DFT results

r²SCAN predicts that Mo2Ni3Pt3 (space group Immm) has a formation enthalpy of -0.15 eV/atom.
r2SCAN+U gives RaFeAtO6 (space group P312, No. 149) a mean Bader effective charge Q_B of Ra of 1.75 e, a mean Bader effective charge Q_B of Fe of 1.93 e, a mean Bader effective charge Q_B of At of 3.29 e and a mean Bader effective charge Q_B of O of -1.16 e.
r²SCAN gives LaCo5P2 (space group Immm, No. 71) a formation enthalpy of -0.45 eV/atom.
r²SCAN predicts that MgHfCo2 (space group P4/mmm, No. 123) has a nearest-neighbour Hf–Co distance of 2.66 Å and a nearest-neighbour Mg–Co distance of 2.73 Å.